rhodium monosilicide [Pnma, orthorhombic], Na hopping between interstitial positions, b is the shortest and c the longest lattice vector
functional: r2SCAN
q_Bader(Na) at the transition state: 0.70 e
μ(Na) at the transition state: 0 μB
saddle-point relaxation volume: 19.2 Å3
minimum Na-Si distance at the transition state: 2.34 angstrom
minimum Na-Rh distance at the transition state: 2.35 angstrom